DFT results

crystal  symmetry  functional  result  measured
Mn2O3F  Amm2  r2SCAN+U shifted to the HSE06 gap  refractive index along the a axis at 589 nm 2.84; refractive index along the b axis at 589 nm 2.68; RI at 589 nm (along c) 3.30  -
Sr2CoSi2O7  P-421m  r2SCAN+U shifted to the HSE06 gap  refractive index at 589 nm (E ⊥ c) 1.70; RI at 589 nm (along c) 1.69  refractive index = 1.6766 (at 589 nm, greatest principal value)